Computed values

the aqueous cleavage of the Si-O bond of Si(OH)2-O in the ring Si(OH)2O(SiH2O)4 (a cluster model of SiO2) by water, 3 further explicit waters, in pure water, associative path | ωB97M-V/SMD//B3LYP-D4 (remark: this method missed its lab check; in ωB97M-V/SMD it lies below a neighboring minimum, so is no barrier from that side) | Gibbs energy of the second transition state relative to the separated reactants (2 H transfers, 25 °C) 78.3 kJ/mol | Gibbs energy of the third transition state relative to the separated reactants (H transfer, 25 °C) 73.0 kJ/mol | Gibbs energy of the fourth transition state relative to the separated reactants (Si-O breaks, 25 °C) 68.5 kJ/mol
aqueous cleavage of the Sn-O bond of Sn(CH3)(OH)2-OSn(OH)2CH3 (a cluster model of a tin-oxo resist) by two HF, explicit solvation by 3 extra waters, 1 molar etchant in preassociated form, bond from metal to entering group formed first | PBE0-D3(BJ)/SMD//B3LYP-D4 (remark: this method missed its lab check; in ωB97M-V/SMD it lies below a neighboring minimum, so is no barrier from that side; includes the metal's uptake of water; the metal may hold too few waters; forms with a further bridge, which can be much lower, were left out) | Gibbs energy of the second transition state relative to the separated reactants (2 H transfers, 25 °C) -28.9 kJ/mol
Si-Si bond cleavage by aqueous HF2⁻ in the Si(OSiH3)(SiH3)2-SiH3 cluster model of silicon beneath its native oxide, direct mechanism with no adduct intermediate, 3 additional explicit waters, etchant concentration 1 mol/L | r2SCAN-D4/SMD//B3LYP-D4 (remark: this method missed its lab check; in ωB97M-V/SMD it lies below a neighboring minimum, so is no barrier from that side) | Gibbs energy of the second transition state relative to the separated reactants (2 H transfers, 25 °C) 75.0 kJ/mol
the aqueous cleavage of the B-F bond of [B(OH)F2-F]⁻ by water, 3 further explicit waters, in pure water, dissociative path | DLPNO-CCSD(T)/CBS//B3LYP-D4 plus ωB97M-V/SMD solvation (remark: this method missed its lab check; no saddle was found, so a constrained structure stands in for it; in ωB97M-V/SMD it lies below a neighboring minimum, so is no barrier from that side) | Gibbs energy of the second transition state relative to the separated reactants (B-O forms and H transfer, 25 °C) 86.1 kJ/mol
H2PO4⁻-mediated hydrolysis of the Si–O linkage in the SiO2 model compound SiF3-OSi(OH)3 under aqueous conditions, associative pathway, 3 additional explicit waters, etchant concentration 1 mol/L | ωB97M-V/SMD//B3LYP-D4 (remark: this method missed its lab check; in ωB97M-V/SMD it lies below a neighboring minimum, so is no barrier from that side) | Gibbs energy of the second transition state relative to the separated reactants (H transfer, 25 °C) -10.9 kJ/mol | Gibbs energy of the third transition state relative to the separated reactants (H transfer, 25 °C) 14.1 kJ/mol
aqueous cleavage of the Si-O bond of Si(OSi(OH)3)F2-OSi(OH)3 (a cluster model of SiO2) by HF with H3O⁺, 3 additional explicit water molecules, 1 M preassociated etchant, associative pathway | PBE0-D3(BJ)/SMD//B3LYP-D4 (remark: this method missed its lab check; in ωB97M-V/SMD it lies below a neighboring minimum, so is no barrier from that side) | Gibbs energy of the second transition state relative to the separated reactants (H transfer, 25 °C) 36.6 kJ/mol | Gibbs energy of the third transition state relative to the separated reactants (Si-O breaks, 25 °C) 38.5 kJ/mol
Si-Si bond breaking by HO2⁻ in water via the O-O-preserving pathway for silicon modeled as a SiH2(SiH3)-SiH3 cluster, associative pathway, 3 additional explicit waters, etchant concentration 1 mol/L | PBE0-D3(BJ)/SMD//B3LYP-D4 (remark: this method missed its lab check; no saddle was found, so a constrained structure stands in for it) | Gibbs energy of the second transition state relative to the separated reactants (Si-Si breaks, 25 °C) 73.8 kJ/mol
the aqueous cleavage of the Ge-O bond of GeCl3-OGeH3 (a cluster model of GeO2) by HF with H3O⁺, 3 further explicit waters, etchant at 1 mol/L, its parts already together, associative path | r2SCAN-D4/SMD//B3LYP-D4 (remark: this method missed its lab check; in ωB97M-V/SMD it lies below a neighboring minimum, so is no barrier from that side) | Gibbs energy of the second transition state relative to the separated reactants (H transfer, 25 °C) 33.9 kJ/mol
hydrolytic Si–O scission by H3O⁺(aq) in SiF3-OPO(OH)2 (PSG cluster model), associative pathway, 3 additional explicit waters, etchant concentration 1 mol/L | LC-ωPBE-D3(BJ)/SMD//B3LYP-D4 (remark: this method missed its lab check; in ωB97M-V/SMD it lies below a neighboring minimum, so is no barrier from that side; probably too high, as the hydronium must stay beside the bond) | Gibbs energy of the second transition state relative to the separated reactants (2 H transfers, 25 °C) 6.5 kJ/mol
the aqueous cleavage of the Si-O bond of SiF3-OB(OH)2 (a cluster model of borosilicate glass) by water, 3 further explicit waters, in pure water, associative path | LC-ωPBE-D3(BJ)/SMD//B3LYP-D4 (remark: this method missed its lab check; in ωB97M-V/SMD it lies below a neighboring minimum, so is no barrier from that side) | Gibbs energy of the second transition state relative to the separated reactants (H transfer, 25 °C) 0.6 kJ/mol | Gibbs energy of the fourth transition state relative to the separated reactants (Si-O breaks, 25 °C) 17.8 kJ/mol
Si–C bond cleavage in the SiC or SiCO cluster model Si(OH)3-CH2SiH3 by HF in aqueous solution, 3 extra explicit H2O, [etchant] = 1 M, dissociative mechanism | PBE0-D3(BJ)/SMD//B3LYP-D4 (remark: this method missed its lab check; in ωB97M-V/SMD it lies below a neighboring minimum, so is no barrier from that side) | Gibbs energy of the second transition state relative to the separated reactants (Si-C breaks and H transfer, 25 °C) 146.9 kJ/mol
aqueous cleavage of the Si-Si bond of SiH2-SiH2 in the ring SiH2(SiH2)4 (a cluster model of amorphous silicon) by F⁻, associative pathway, 3 additional explicit waters, etchant concentration 1 mol/L | r2SCAN-D4/SMD//B3LYP-D4 (remark: this method missed its lab check; no saddle was found, so a constrained structure stands in for it; in ωB97M-V/SMD it lies below a neighboring minimum, so is no barrier from that side) | Gibbs energy of the second transition state relative to the separated reactants (Si-Si breaks, 25 °C) 75.1 kJ/mol | Gibbs energy of the third transition state relative to the separated reactants (Si-O forms, 25 °C) 75.3 kJ/mol
the aqueous cleavage of the Hf-N bond of Hf(OH)3-NHHf(OH)3 (a cluster model of the oxidised surface of a nitride of Hf) by H3PO4, 3 further explicit waters, etchant at 1 mol/L, a path on which the metal first binds the new group | r2SCAN-D4/SMD//B3LYP-D4 (remark: this method missed its lab check; no saddle was found, so a constrained structure stands in for it; includes the metal's uptake of water; the metal may hold too few waters; forms with a further bridge, which can be much lower, were left out) | Gibbs energy of the second transition state relative to the separated reactants (Hf-N breaks, 25 °C) -135.8 kJ/mol
the aqueous cleavage of the Si-C bond of Si(OSiH3)2(OH)-CH3 (a cluster model of a low-k organosilicate) by acid hydrolysis with H3O⁺, 3 further explicit waters, etchant at 1 mol/L, dissociative path | ωB97M-V/C-PCM//B3LYP-D4 (remark: this method missed its lab check; in ωB97M-V/SMD it lies below a neighboring minimum, so is no barrier from that side; probably too high, as the hydronium must stay beside the bond) | Gibbs energy of the second transition state relative to the separated reactants (Si-C forms and H transfer, 25 °C) 178.0 kJ/mol
reaction of H2O2 with Hf(OH)2F–OHf(OH)3 (model compound for HfO2) in water that cleaves the Hf–O linkage but not the reagent's O–O bond, 3 additional explicit waters, etchant concentration 1 mol/L, via initial coordination of the entering group to the metal | r2SCAN-D4/SMD//B3LYP-D4 (remark: this method missed its lab check; in ωB97M-V/SMD it lies below a neighboring minimum, so is no barrier from that side; includes the metal's uptake of water; the metal may hold too few waters; forms with a further bridge, which can be much lower, were left out) | Gibbs energy of the second transition state relative to the separated reactants (H transfer, 25 °C) -86.8 kJ/mol | Gibbs energy of the fourth transition state relative to the separated reactants (Hf-O forms and H transfer, 25 °C) -78.9 kJ/mol
Ge-O bond breaking by HF(aq) plus H3O⁺(aq) in GeO2 modeled as a Ge(OH)3-OGe(OH)3 cluster, 3 additional explicit water molecules, 1 M preassociated etchant, associative pathway | PBE0-D3(BJ)/SMD//B3LYP-D4 (remark: this method missed its lab check; in ωB97M-V/SMD it lies below a neighboring minimum, so is no barrier from that side) | Gibbs energy of the second transition state relative to the separated reactants (H transfer, 25 °C) 17.0 kJ/mol